- HoRe₂Fe₁₀ (Immm): PBE volume 13.1 Å³ per atom